DFT results

Task: estimate the DFT-LDA result for SrS4 (C2/c) (remark: doubtful: it includes the strain energy of another functional's geometry).
Answer: formation energy from the elements -0.84 eV per atom